Computed values

Ag1 P1 Sr1 (P6_3/mmc), Sr_Ag / DD-RSH-CAM / (+1/0) defect level above the top of the valence band 0.85 eV / (+1/0) defect level below the bottom of the conduction band 0.00 eV